Calculated properties

[DD-PBE0] Al2B3N5 (I-4m2, No. 119), at 8 GPa: theoretical band gap = 4.23 eV